Computed values

formula; space group; functional; result
BaCa2V2O8; R-3; r²SCAN with spin–orbit coupling; "VB spin splitting 0.00 meV; VB spin-splitting coefficient α 0.00 eV Å; spin-orbit-induced spin splitting in the conduction band 0.00 meV; SOC-induced spin-splitting parameter α (conduction band) 0.00 eV Å"
Cu5AgCl12; P-1, No. 2; r²SCAN+rVV10; silver site moment 0.37 Bohr magnetons